First-principles data

With DFT (r2SCAN), we obtain for the hafnium palladium copper silicide HfPdCuSi2 (I-4m2) a ΔHf of -0.60 eV/atom.
With DFT (r2SCAN), we obtain for the strontium silver gold nitride Sr4AgAuN2 (Amm2) a ΔHf of -0.64 eV/atom.